Simulation summary

PBEsol predicts that LaLuTa2N4O2 (Fmm2) (remark: doubtful: the cell and its end members may not have kept one structure) has a formation energy referenced to the Fmmm phases of LaTaN$_{2}$O and LuTaN$_{2}$O of 0.569 meV per atom.